First-principles data

[HSE06 hybrid DFT] Y2Ni2Te (P-6m2): DOS within ~0.2 eV of EF = 0.722 states/eV per atom
[HSEsol] BaPd2Ga (R-3m): DOS within ~0.2 eV of EF = 0.358 states/eV per atom, mean Fermi velocity ⟨vF⟩ = 5.928 10⁵ m/s
[GGA-PBEsol] PtAlSi (P4/nmm), on the lattice of PtGaSi: DOS within ~0.2 eV of EF = 0.360 states/eV per atom, direction-averaged Drude plasma frequency = 6.363 eV, bare in-plane plasma frequency ωp,ab = 6.774 eV, free-carrier plasma energy in the c direction = 5.450 eV, ρ × λ (directional average) = 11.03 10⁻¹⁶ Ω m², (ρλ)_ab = 9.646 10⁻¹⁶ Ω m²
[LAK] trigonal dititanium carbide (R-3m): DOS within ~0.2 eV of EF = 0.689 states/eV per atom, mean Fermi velocity ⟨vF⟩ = 2.963 10⁵ m/s, ΔE (vs. Fd-3m phase) = 16.79 meV per atom
[GGA-PBEsol] MnGaSi (I4/mmm), -2% biaxial strain in the (001) plane: DOS within ~0.2 eV of EF = 0.716 states/eV per atom, strain-induced change in total energy = 10.21 meV per atom, average in-plane stress (tensile positive) = -6.523 GPa
[rVV10] MoVS2Se2 (P3m1), under 4 GPa pressure: DOS within ~0.2 eV of EF = 0.305 states/eV per atom, spin polarisation near the Fermi level = -52.52 %, largest local spin magnetic moment μ_spin = 0.709 μB
[r2SCAN meta-GGA] TaW2Ti2 (I4/mmm): DOS within ~0.2 eV of EF = 1.246 states/eV per atom, direction-averaged Drude plasma frequency = 5.276 eV, bare in-plane plasma frequency ωp,ab = 5.839 eV, free-carrier plasma energy in the c direction = 3.914 eV, ρ × λ (directional average) = 7.051 10⁻¹⁶ Ω m², (ρλ)_ab = 5.792 10⁻¹⁶ Ω m²
[BLYP] VW2CN2 (Amm2), on the lattice of NbW2CN2: DOS within ~0.2 eV of EF = 0.405 states/eV per atom
[r2SCAN meta-GGA] Cu3Sn (P63/mmc) (remark: doubtful): DOS within ~0.2 eV of EF = 0.281 states/eV per atom
[r2SCAN meta-GGA] CdSe (Fm-3m), at 2 GPa (remark: doubtful: the average over energy may be far from the value at the Fermi level itself, and can even change the other way): DOS within ~0.2 eV of EF = 0.169 states/eV per atom, mean Fermi velocity ⟨vF⟩ = 3.216 10⁵ m/s
[DFT-LDA] AlGa3N3As (Cm): DOS within ~0.2 eV of EF = 0.077 states/eV per atom
[r2SCAN meta-GGA] TaV2Si6 (C222): DOS within ~0.2 eV of EF = 0.451 states/eV per atom
[GGA-PBEsol] CaPt6B2 (P6/mmm): DOS within ~0.2 eV of EF = 0.288 states/eV per atom, modulus of rigidity (Hill average) = 43.70 GPa, VRH Young's modulus = 121.6 GPa, c11 = 279.3 GPa, c12 = 145.5 GPa, c13 = 104.3 GPa
[MS-PBEl] titanium (Ibam): DOS within ~0.2 eV of EF = 1.050 states/eV per atom
[HSE06 hybrid DFT] TiV2 (Cmmm): DOS within ~0.2 eV of EF = 0.883 states/eV per atom
[vdW-DF3-opt1] LiYSe2 (P4/mmm), with the lattice vectors of LiYS2: DOS within ~0.2 eV of EF = 0.123 states/eV per atom